When P_O (site 1 of 9) in O9S2U in P-1, No. 2 (1 in 18) is calculated with N12, the theoretical maximum gap around the Fermi energy is 1.065 eV and the theoretical E_gap (HOMO-LUMO) is 0.739 eV.
When Au5Cu4Ga2 (100) in C2/m, No. 12 (8.5 Å film) is calculated with optB88-vdW, the average DOS within approximately ±0.2 eV of the Fermi level is 0.285 states/eV per atom.